DFT results

AsHfSi (space group I4/mmm) was studied in r2SCAN, where its modulus of elasticity in shear equals 87 GPa and its Young's modulus of elasticity equals 213 GPa.